Calculated properties

formula & symmetry & case & theory & remark & result \\
\hline
the gas-phase dissociative ionization e⁻ + WOCl4(NCMe) → WOCl3(NCMe)⁺ + Cl + 2 e⁻ & - & NCMe: acetonitrile & ωB97M-V//ωB97X-D3(BJ) & not checked against measurements & thermodynamic threshold (T = 0 K) 10.04 eV \\
zinc-blende GaP & F-43m & interstitial Na, in the lowest form on its migration path & r2SCAN meta-GGA & a rival form or path lies close; not checked against measurements & elastic dipole P at charge +1, Fermi level at the valence band maximum, with P$_{ij}$ = P δ$_{ij}$ (positive for expansion of the host) 8.6 eV \\
gaseous Ni(Me-amd) & - & name: (N,N'-dimethylacetamidinato)nickel & ωB97M-V//ωB97X-D3(BJ) & not checked against measurements; spin-contaminated; lacks the spin-orbit correction & adiabatic electron affinity including structural rearrangement of the anion 0.44 eV \\
the gas-phase reaction Ni(acac)2 + NH3 → Ni(NH2)(acac) + Hacac & - & acac: acetylacetonato & ωB97M(2)//PBE0-D3(BJ) & not checked against measurements; a ground state's spin is unsure & enthalpy of reaction at 298 K 158.2 kJ/mol \\
OH-terminated amorphous HfO$_{2}$ (6.7 OH nm⁻²) & - & reaction [C6H6N]* + MoO2Cl2 → Cl* + [C6H6N]MoO2Cl at a full inhibitor layer of aniline (bound by aniline + OH* → C6H6N* + H2O; 4.2 per nm²), 1.19 nm² surface unit cell & rev-vdW-DF2//r²SCAN+rVV10 & not checked against measurements; an unconfirmed saddle; one patch of a glass that a learned potential made & transition-state energy referenced to the reactants at infinite separation 0.53 eV; barrier height measured from the adsorbed state 0.88 eV \\
the reaction C2H2* → CHC* + H* on Mo(110) & - & - & optB88-vdW//rev-vdW-DF2 & not checked against measurements & ΔE$_{rxn}$ (species adsorbed separately) -0.01 eV \\
OH-terminated amorphous SiO$_{2}$ (4.1 OH nm⁻²) & - & reaction O-H* + Ru(EtCp)(dmpd) → O-Ru(EtCp)* + Hdmpd (Ru(EtCp)(dmpd) = (2,4-dimethylpentadienyl)(ethylcyclopentadienyl)ruthenium) at a full inhibitor layer of acetic acid (bound by AcOH + OH* → C2H3O2* + H2O; 3.4 per nm²), 1.45 nm² surface unit cell & ωB97M-V//r²SCAN+rVV10 & not checked against measurements; from a constrained structure, not a true saddle; one patch of a glass that a learned potential made; the slab has a lower form & transition-state energy referenced to the reactants at infinite separation 1.01 eV; ΔE$_{TS}$, inhibited minus uninhibited surface, each at its best site 1.47 eV \\
product complex for the gas-phase ligand-exchange reaction In(CH$_{3}$)$_{3}$ + AlI$_{3}$ → In(CH$_{3}$)$_{2}$I + Al(CH$_{3}$)I$_{2}$ & - & 2S+1 = 1 & ωB97X-D3(BJ) & - & entropy change from the isolated reactants at 298 K and 1 bar -181.0 J/(mol K); d(In–I) of the additional bond between the reactants 2.85 angstrom; In-I Mayer bond order (extra bond between the reactants) 0.52; Hirshfeld charge of the first reactant fragment 0.01 e \\
trimethyl(pyrrolidino)silane adsorbed on amorphous Al2O3 with 7.2 OH per nm² & - & molecular adsorption, coverage 0.90 nm⁻² & ωB97M-V//r²SCAN+rVV10 & not checked against measurements; one small patch, and a learned potential made the glass; the surface is metastable, as it has a lower form; a bond of the surface opens & adsorption energy E$_{ads}$ (negative = exothermic) -1.36 eV \\
surface reaction CH$_{3}$CH$_{2}$CH$_{2}$CH_ads → CH$_{3}$CH$_{2}$CH$_{2}$C_ads + H_ads on single-crystal Rh(211) & - & - & harmonic transition-state theory on rev-vdW-DF2 & this method missed its lab check on barriers & base-10 logarithm of the forward reaction rate constant in s⁻¹ at 200 °C 11.3; base-10 logarithm of the forward reaction rate constant in s⁻¹ at 300 °C 11.5; base-10 logarithm of the forward reaction rate constant in s⁻¹ at 400 °C 11.6; log₁₀(k_−1/s⁻¹), reverse step, per site with θ = 1 for each reacting adsorbate, T = 300 °C 5.6 \\
H/Si(110) at a coverage of one H on every top-layer Si atom & - & etch step (*Si)(*SiH)2SiH + NH3(g) → (*Si)(*SiH)SiH(NH2) + *SiH2 (NH3 breaking the Si-Si chain bond), 1.25 nm² supercell & transition-state theory on HSE06-D3(BJ)//r²SCAN+rVV10 with a ωB97M-V cluster correction & r2SCAN+rVV10 missed its lab check on barriers & base-10 logarithm of the reaction rate in s⁻¹ per unoccupied site, starting from the gaseous reactant at 1 Torr and 25 °C -25.8; base-10 logarithm of the reaction rate in s⁻¹ per unoccupied site, starting from the gaseous reactant at 1 Torr and 250 °C -13.7; base-10 logarithm of the reaction rate in s⁻¹ per unoccupied site, starting from the gaseous reactant at 1 Torr and 600 °C -7.1; decadic logarithm of the barrier-crossing rate constant in s⁻¹ from the adsorbed state at 25 °C -19.8 \\
the reaction SiCl2I* → SiClI* + Cl* on Si-terminated PtSi(011) (axes b < a < c) & - & - & harmonic transition-state theory on RPBE//rev-vdW-DF2 & - & base-10 logarithm of the forward reaction rate constant in s⁻¹ at 200 °C 5.7; base-10 logarithm of the forward reaction rate constant in s⁻¹ at 300 °C 6.9; base-10 logarithm of the forward reaction rate constant in s⁻¹ at 400 °C 7.8; log₁₀(k_−1/s⁻¹), reverse step, per site with θ = 1 for each reacting adsorbate, T = 300 °C 5.0 \\
MgO & Fm-3m & Li on Mg's site, in its lowest form at each charge & HSEsol & not checked against measurements & relaxation volume (charge state +1, electron reservoir at the VBM) 1.3 Å^3; Ω$_{rel}$ for q = +1 with E$_{F}$ at the conduction-band minimum 11.4 Å^3 \\
gas-phase dissociation CoMe2⁺ → CoMe⁺ + CH3 & - & - & ωB97M-V//ωB97X-D3(BJ) & not checked against measurements & dissociation energy at 0 K 1.95 eV \\
surface reaction CH$_{2}$CHO_ads → CHCHO_ads + H_ads on single-crystal W(110) & - & - & harmonic transition-state theory on r²SCAN+rVV10//rev-vdW-DF2 & the same calculation in rev-vdW-DF2 missed its lab check on barriers & base-10 logarithm of the forward reaction rate constant in s⁻¹ at 200 °C 9.6; base-10 logarithm of the forward reaction rate constant in s⁻¹ at 300 °C 10.2; base-10 logarithm of the forward reaction rate constant in s⁻¹ at 400 °C 10.6; log₁₀(k_−1/s⁻¹), reverse step, per site with θ = 1 for each reacting adsorbate, T = 300 °C 3.0 \\
the reaction Al(CH3)BrCl* → Al(CH3)Br* + Cl* on Al-terminated γ-TiAl(110) & - & - & optB88-vdW//rev-vdW-DF2 & this method puts whole depositions too far uphill & ΔE$_{rxn}$ (species adsorbed separately) 0.19 eV \\
bare Ru(0001) & - & reaction PhPO3H2 → C6H6O3P* + H* (by O-H scission; PhPO3H2 = phenylphosphonic acid), 1.01 nm² cell, gas at 10 Pa & transition-state theory on r²SCAN+rVV10 & this method missed its lab check on sticking probabilities & Arrhenius activation energy at 250 °C, relative to the adsorbed state 0.08 eV; log10 of the frequency factor for reaction of the adsorbed molecule in s⁻¹ at 250 °C 12.6; base-10 logarithm of the unimolecular rate constant from the adsorbed state in s⁻¹ at 250 °C 11.8; log10(k_−1/s⁻¹) for the reverse step at 250 °C -0.3; log10 of the probability of reaction per gas-surface collision at 250 °C 0.0 \\
perovskite SrTiO3 with 2 Ga for Ti and 1 O vacancy in 4 formula units & - & lowest arrangement found, stress-free, space group Amm2, pseudocubic axes a ≤ b ≤ c, single domain at 0 K and fixed strain & DFT (PBEsol) & the same calculation in r2SCAN+rVV10 missed its lab check; the cell is polar, so this may be a frozen ferroelectric's response; omits the quantum motion that keeps real SrTiO3 non-polar & average static dielectric constant 64.8; static dielectric constant along a 51.9; static ε$_{r}$ along b 114; total (ionic + electronic) dielectric constant in the c direction 28.3 \\
stack of α-In2Se3-type In2S3 (fourfold side down), α-In2Se3-type In2S3 (fourfold side down) and α-In2Se3-type In2S3 (fourfold side up) (bottom to top) in AbBcA BcCaB CbAaC stacking & - & atomic planes listed from the bottom, A/B/C for anions and a/b/c for cations & optB86b-vdW & not checked against measurements; rough, as the gap is nearly or fully closed & vertical distance between the adjacent surface atomic planes of layers 1 and 2, counted from the bottom 2.882 angstrom; vertical distance between the adjacent surface atomic planes of layers 2 and 3, counted from the bottom 2.884 angstrom \\
Si0.5Ge0.5(100)-(2×1), with one H on each dimer atom & - & reaction Ge-H* + SiH4 → Ge-SiH3* + H2, 1.22 nm² cell & r²SCAN+rVV10 & one random arrangement of the alloy & bond distance of the new Si-Ge bond in the final state 2.37 angstrom \\
[RuF(OH)$_{2}$(H$_{2}$O)$_{3}$]⁺ cation in water & - & octahedral, spin multiplicity 3 & B3LYP-D4/C-PCM with no outer waters & - & O–H distance for the bond involving the most positive hydrogen atom 0.975 angstrom; zero-point vibrational energy (ZPVE) 278.9 kJ/mol; CN of Ru 6 \\
perovskite SrTiO3 with 3 Ba for Sr in 4 formula units & - & lowest arrangement found, (111) film at 0% biaxial strain, space group Pm, pseudocubic axes a ≤ b ≤ c & PBEsol on r²SCAN+rVV10 geometries & not checked against measurements; for one orientation of the dopants & mean Ba Born charge Z* parallel to a 2.76 e; mean Born effective charge Z*$_{bb}$ of Ba 2.79 e; avg. Ba Born effective charge (BEC, cc component) 2.79 e; mean Sr Born charge Z* parallel to a 2.60 e; mean Born effective charge Z*$_{bb}$ of Sr 2.60 e; avg. Sr Born effective charge (BEC, cc component) 2.60 e \\
Si-terminated tetragonal MoSi$_{2}$(112) with one Mo atom 5.0 Å below the surface replaced by Ir & - & - & rev-vdW-DF2 & this method missed its lab check on pure metals & reaction energy ΔE for host + Ir(s) → Ir-substituted host + Mo(s) 0.45 eV \\
a-InGaZnO$_{4}$ at a low density of 4.75 g/cm³ & - & O atom (bonded to 1 In and 2 Ga at 1.82 to 2.09 Å) (the higher in coupling of 2 such), no defects, quench #3 & LAK on r²SCAN geometries & such values missed their lab check; a learned potential made the glass & ¹⁷O C_Q 4.80 MHz \\
CH$_{3}$CH$_{2}$CH$_{2}$ on Al-terminated Al$_{3}$Ti(110) & - & - & rev-vdW-DF2 & this method missed its lab check & reaction energy of formation from gaseous CH$_{4}$ and gaseous H$_{2}$ 1.75 eV \\
S at the Σ9 (221)[1-10] symmetric tilt grain boundary in fcc Ag & - & one solute atom per 0.76 nm² & DFT (PBEsol) & only its sign in r2SCAN was checked against measurements & ΔW$_{sep}$ per solute atom (Rice-Wang), as-cleaved solute site, negative for embrittlement -0.75 eV \\
pristine copper (111) substrate & - & N atom (bonded to H, C and N) of intact adsorbed 1,2,4-triazole, surface coverage 1.14 nm⁻² & PBEsol ΔSCF on r²SCAN+rVV10 geometries & not checked against measurements & core-level N 1s binding-energy shift (relative to N bonded to H, C and N in gaseous triazole, after adding the adsorbate-free surface's work function) -1.44 eV \\
gas-phase reaction W(NMe2)6 → WH(NMe2)5 + MeN=CH2 & - & - & r²SCAN-D4//PBE0-D3(BJ) & not checked against measurements & enthalpy of reaction at 298 K 177.2 kJ/mol \\
the aqueous cleavage of the Sc-N bond of Sc(OH)2(H2O)-NHSc(OH)2(H2O) (a cluster model of ScN) by HF with H3O⁺ & - & 3 further explicit waters, etchant at 1 mol/L, its parts already together, a path on which the metal first binds the new group & LC-ωPBE-D3(BJ)/SMD//B3LYP-D4 & this method missed its lab check; includes the metal's uptake of water; the metal may hold too few waters; forms with a further bridge, which can be much lower, were left out & reactant-complex free energy at 25 °C, referenced to the free reactants -150.0 kJ/mol; Gibbs energy of activation Δ‡G for TS1 measured from the isolated reactants (formation of the Sc-F bond, 25 °C) -107.9 kJ/mol; Gibbs energy with respect to the infinitely separated reactants of the intermediate with the bond intact and a new group other than water coordinated to the metal at 25 °C -177.5 kJ/mol; ΔG$_{PC}$ relative to isolated reactants (T = 25 °C) -203.7 kJ/mol \\
a-Si$_{3}$N$_{4}$ with 4.3 NH$_{2}$ sites and 4.3 NH sites per nm² of surface & - & Sn atom (bonded to 4 N, and to N of the surface) of intact adsorbed Sn(NMe2)4, surface coverage 0.86 nm⁻² & r²SCAN+rVV10 & one small patch, and a learned potential made the glass; the surface is metastable, as it has a lower form; partly dissociated, with a bond stretched by over 18%; a bond of the surface opens & shortest Sn–N bond length 2.05 angstrom; Sn-N bond length (max) 2.40 angstrom; bond length between adsorbate Sn and surface N 2.25 angstrom; Δz above the uppermost heavy atom of the adsorbate-free surface 1.3 angstrom \\
the aqueous cleavage of the Si-O bond of Si(OH)3-OAl(OH)3⁻ (a cluster model of a silicate of Al) by HF2⁻ & - & 3 further explicit waters, etchant at 1 mol/L, associative path & ωB97M-V/SMD//B3LYP-D4 & this method missed its lab check; continuum solvation is poor at so high a charge; the metal has fewer neighbors than in many solids, so may react far more easily than its film; the metal may hold too few waters; forms with a further bridge, which can be much lower, were left out & Gibbs energy of activation at 25 °C taken as the largest increase from the reactants or any preceding minimum 59.4 kJ/mol; log10 of the per-bond transition state theory rate in s⁻¹ at 25 °C in 1 M etchant 2.4 \\
gaseous SbF & - & name: antimony monofluoride & binary-encounter-Bethe (BEB) theory on Hartree-Fock orbitals with an ωB97M-V threshold & not checked against measurements & electron-impact TICS at 10 eV 0.401 Å²; electron-impact TICS at 12 eV 0.960 Å²; electron-impact TICS at 15 eV 1.69 Å²; electron-impact TICS at 20 eV 2.79 Å²; electron-impact TICS at 30 eV 4.28 Å²; electron-impact TICS at 50 eV 5.26 Å² \\